Computed values

pair of neutral Ca and La atoms in vacuum, lowest electronic state found, classical scattering by the repulsive part of the potential, La striking Ca at rest, by laboratory energy
functional: scalar-relativistic r2SCAN
remark: not checked against measurements
elastic stopping cross section at 447 eV: 748 eV Å²
elastic stopping cross section at 1340 eV: 1340 eV Å²
elastic stopping cross section at 4466 eV: 2260 eV Å²
elastic stopping cross section at 13398 eV: 3440 eV Å²

C2F5⁻ formation through loss of neutral FCO in DEA to gaseous C2F5COF, parent molecule: pentafluoropropionyl fluoride
functional: ωB97M-V//ωB97X-D3(BJ)
remark: not checked against measurements
thermochemical threshold E_th(0 K): 1.80 eV

an extra Li atom in amorphous SrTiO3, charge +1, mean over cells
functional: PBEsol on r2SCAN geometries
remark: not checked against measurements; a learned potential made the glass
E_m for migration 10 Å away from the lowest-energy site: 1.33 eV

amorphous In-Zn oxide (In:Zn = 1:2), In atom (with a share of the trapped electrons; neighbours O at 2.15, 2.16, 2.16, 2.33 and 2.37 Å; nearest metal Zn at 2.76 Å; 2.1 Å from the defect) at an O vacancy (charge 0; the missing O was bonded to 2 In and 2 Zn; nearest metals Zn at 1.7 Å, In at 1.8 Å, In at 2.1 Å, Zn at 2.9 Å and Zn at 3.5 Å)
functional: LAK on r2SCAN geometries
remark: such values missed their lab check, which had only other elements; a learned potential made the glass; it may ionize in a larger cell
¹¹⁵In C_Q: -61 MHz
quadrupole asymmetry parameter η: 0.24

amorphous mixed oxide of indium, gallium and zinc in the atomic proportions 4:2:3, O atom (bonded to 2 In and 1 Zn; 3.15 Å from the defect) at an O vacancy holding two H (charge 0; as two H on metals; the missing O was bonded to 4 In; nearest metals In at 2.1 Å, In at 2.2 Å, In at 2.6 Å, In at 2.6 Å and In at 3.3 Å)
functional: LAK on r2SCAN geometries
remark: such values missed their lab check; a learned potential made the glass
¹⁷O quadrupolar coupling constant C_Q: 4.38 MHz

wurtzite Al0.75Sc0.25N with Zn on 6.25% of the cation sites and compensating vacancies on 2.08% of the N sites, stress-free, one quasi-random Al33Sc12Zn3N47 cell
functional: r2SCAN+rVV10
stiffened longitudinal acoustic velocity along c: 8.97 km s⁻¹

dissociation of adsorbed CCOH into adsorbed CCO and H on Ru(0001)
functional: harmonic transition-state theory on rev-vdW-DF2
remark: this method missed its lab check on barriers
log₁₀ of the forward rate constant k_f (s⁻¹) at 200 °C: 4.0
log₁₀ of the forward rate constant k_f (s⁻¹) at 300 °C: 5.7
log₁₀ of the forward rate constant k_f (s⁻¹) at 400 °C: 6.9
lg(k_rev/s⁻¹) at 300 °C, site-normalised, unit coverages: -1.5

Ag(111)/wz-AlN(0001)/Ag(111) heterostructure under short-circuit conditions, 8 cation planes thick, fcc Ag strained to fit the film, abrupt single-domain model
functional: PBEsol on r2SCAN+rVV10 geometries
remark: not checked against measurements; the electrode is strained by up to 5.3%; an electrode reconstructed
out-of-plane electric field in the film (negative when opposite to the polarization): -6.7 MV/cm